With r²SCAN+rVV10, we obtain for the reaction O-H* + O-ZnCl* → (O)2Zn* + HCl (later ligand exchange; following O-H* + ZnCl2 → O-ZnCl* + HCl; the grafted Zn is bonded to one O and one OH of the surface) on amorphous SiO2 with 4.1 OH per nm² (1.45 nm² cell) (remark: one patch of a glass that a learned potential made; the saddle may be that of another motion) a d(H–Cl) at the TS (bond formed) of 1.29 Å, a d(Zn–O) at the TS (bond formed) of 1.88 Å, a TS bond length of the O–H bond that is cleaved of 2.89 Å, a TS bond length of the Zn–Cl bond that is cleaved of 2.61 Å and a lower bound on the imaginary mode frequency at the first-order saddle point of 230 cm⁻¹.